Computed values

compound	case	theory	remark	mixing energy relative to isostructural Sn₃SSe₅ and Sn₃TeSe₅ sheets [meV/atom]
SSe₁₀Sn₆Te	2D sheet	PBEsol+D3(BJ)	doubtful: it includes the strain energy of another functional's geometry	0.205